Relaxed structures from a DFT study of Sr on Hf's site next to Ta on Hf's site in HfO2 (Pca21)

They can include metastable forms, forms that only their symmetry keeps from distorting, and reference structures, such as a clean host or a free molecule. Many lattices were held, and may come from another functional. Learned potentials proposed many of the starting structures, and made any amorphous part.

A supercell with the defect (46 Hf, 96 O, 1 Sr and 1 Ta atoms, net moment 1 μB), relaxed in HSE06:
144
Lattice="-5.2461 -10.0602 5.0588 -5.2461 5.0301 -10.1176 5.2461 -5.0301 -10.1176" pbc="T T T"
Hf -0.183 -1.162 -17.707
O -1.457 -4.882 -16.417
O -1.401 0.205 -16.403
O -0.72 -2.182 -15.898
Ta -2.415 -6.186 -15.191
Hf 0.19 -3.835 -15.172
Hf -2.447 -1.163 -15.164
O -3.783 -5.256 -13.972
O -1.214 -4.834 -13.932
O -3.84 -0.189 -13.907
O -1.219 0.197 -13.896
O -1.943 -7.175 -13.476
O -4.542 -2.889 -13.359
O 0.695 -2.854 -13.368
O -1.924 -2.165 -13.356
O -4.494 -7.848 -13.029
Hf -0.174 -6.192 -12.66
Hf 2.438 -3.867 -12.668
Hf -2.819 -8.892 -12.611
Hf -5.461 -6.2 -12.587
Hf -2.794 -3.853 -12.641
Hf -0.184 -1.16 -12.639
Hf -2.806 1.187 -12.621
O 3.712 -4.964 -11.474
O -1.403 -9.874 -11.381
O -4.037 -5.21 -11.395
O 1.156 -5.194 -11.396
O -1.429 -4.844 -11.397
O -4.033 -0.191 -11.38
O -1.41 0.195 -11.376
O -4.034 -10.261 -11.343
O -0.732 -7.202 -10.882
O -5.947 -2.175 -10.851
O -5.963 -7.163 -10.768
O -3.329 -2.863 -10.833
O 1.967 -2.87 -10.829
O -0.7 -2.168 -10.84
O -3.311 2.141 -10.785
O -3.281 -7.935 -10.697
Hf 0.17 -8.87 -10.157
Hf -2.462 -11.224 -10.111
Hf -5.08 -8.879 -10.116
Hf -2.46 -6.198 -10.105
Hf 2.777 -6.209 -10.101
Hf -5.079 -3.855 -10.11
Hf 0.157 -3.861 -10.117
Hf -2.452 -1.168 -10.114
Hf -5.07 1.183 -10.097
O -1.236 -9.831 -8.873
O -3.857 -5.22 -8.859
O 1.336 -5.242 -8.862
O -1.234 -4.835 -8.86
O -1.227 0.186 -8.857
O -3.854 -10.252 -8.828
O 3.869 -4.946 -8.756
O -6.477 -4.836 -8.845
O -3.843 -0.208 -8.85
O -6.456 0.174 -8.839
O -1.901 -12.226 -8.314
O -4.562 -7.892 -8.264
O 0.689 -7.899 -8.319
O 3.339 -7.268 -8.323
O -7.18 -7.182 -8.277
O -1.93 -7.175 -8.281
O -4.544 -2.868 -8.298
O 0.727 -2.834 -8.34
O -7.135 -2.181 -8.335
O -1.919 -2.177 -8.312
O -4.549 2.154 -8.282
Hf -0.141 -11.178 -7.716
Hf -2.844 -8.855 -7.602
Hf 2.434 -8.881 -7.592
Hf -5.433 -6.185 -7.572
Hf -0.183 -6.207 -7.582
Hf -8.026 -3.885 -7.609
Hf -2.799 -3.864 -7.583
Hf 2.435 -3.898 -7.595
Hf -5.407 -1.18 -7.59
Hf -0.191 -1.172 -7.581
Hf -2.805 1.181 -7.591
O 1.241 -10.228 -6.35
O -9.132 -5.303 -6.406
O -4.051 -10.234 -6.301
O -1.395 -9.854 -6.306
O -4.014 -5.223 -6.326
O 1.215 -5.219 -6.323
O -6.605 -4.766 -6.313
O -1.402 -4.846 -6.324
O -4.045 -0.165 -6.331
O -1.412 0.192 -6.332
O -8.409 -2.655 -5.859
O -0.762 -11.772 -5.823
O -3.323 -7.902 -5.768
O 1.911 -7.878 -5.776
O -5.957 -7.165 -5.769
O -0.709 -7.224 -5.773
O -3.339 -2.851 -5.791
O 1.913 -2.858 -5.778
O -0.711 -2.176 -5.793
O -3.318 2.168 -5.762
O -5.913 -2.081 -5.699
Hf -7.724 -6.162 -5.051
Hf -2.446 -6.201 -5.053
Hf -2.443 -1.176 -5.055
Sr 0.068 -13.795 -5.037
Hf -2.578 -11.201 -4.988
Hf 0.185 -8.896 -5.045
Hf -5.105 -8.847 -5.042
Hf -5.065 -3.852 -5.046
Hf 0.178 -3.846 -5.043
O -3.881 -10.206 -3.759
O -1.244 -9.85 -3.775
O -3.835 -5.198 -3.811
O -1.206 -4.852 -3.801
O -6.459 -4.832 -3.795
O -3.842 -0.196 -3.804
O -1.216 0.193 -3.815
O -9.045 -5.271 -3.705
O -1.899 -12.265 -3.284
O -1.906 -2.193 -3.287
O -4.536 -7.863 -3.246
O -7.146 -7.214 -3.232
O -1.92 -7.181 -3.235
O -4.549 -2.857 -3.233
O 0.707 -2.853 -3.24
Hf -2.801 -8.858 -2.505
Hf -5.434 -6.191 -2.525
Hf -0.166 -6.201 -2.528
Hf -2.789 -3.854 -2.532
Hf -0.169 -1.154 -2.496
O -4.046 -10.24 -1.273
O -4.027 -5.214 -1.284
O -1.399 -4.839 -1.269
O -1.431 -9.861 -1.238
O -3.333 -7.882 -0.7
O -5.944 -7.177 -0.691
O -3.341 -2.86 -0.736
O -0.694 -2.172 -0.707
Hf -2.477 -11.237 0.02
Hf -5.087 -8.889 -0.002
Hf -2.424 -6.204 -0.003
O -3.857 -10.219 1.226
O -3.84 -5.21 1.225
O -4.547 -7.89 1.856
